[r2SCAN] InGaZnO4 (amorphous, quench rate = 3 K/ps), O atom (bonded to 3 Ga; 2.78 Å from the defect) at an O vacancy holding one H (charge -1; as H on metal; the missing O was bonded to 3 Ga; nearest metals Ga at 1.9 Å, Ga at 2.4 Å, Ga at 2.5 Å, Ga at 2.7 Å and Zn at 3.4 Å) (remark: such values missed their lab check; a learned potential made the glass; it may ionize in a larger cell; metals trap two of the electrons, and in HSE06 such forms are almost never as stable as charge +1): ¹⁷O NMR quadrupolar coupling parameter C_Q = 4.60 MHz, η_Q = 0.85
[PBEsol ΔSCF on r2SCAN+rVV10 geometries] SiO2 (amorphous, dried, strained and exposed Si, free OH: 1.4/nm²), C atom (bonded to 3 H and O; one of 3 alike) of intact adsorbed Si(nPr)(OMe)3, 0.69 nm⁻² coverage (remark: not checked against measurements; one small patch, and a learned potential made the glass; the surface is metastable, as it has a lower form): core-level C 1s binding-energy shift (relative to C bonded to 3 H and O in gaseous Si(nPr)(OMe)3) = 0.51 eV